An O atom (neighbours Ga at 1.90 Å (which has 5 O), Ga at 2.00 Å (5 O), In at 2.16 Å (4 O); 3.54 Å from the defect) at an O vacancy holding one H (charge 0; as H on metal; the missing O was bonded to 2 In and 1 Ga; nearest metals In at 2.0 Å, Zn at 2.2 Å, Zn at 2.6 Å, Zn at 2.7 Å and Ga at 2.9 Å) in a-InGaZnO4 (cooling rate 270 K/ps) was studied in LAK on r2SCAN geometries (remark: a learned potential made the glass; it may ionize in a larger cell), where its net s spin on the atom (in its PAW sphere) equals 0.008 electrons and its net p spin on the atom (in its PAW sphere) equals 0.058 electrons.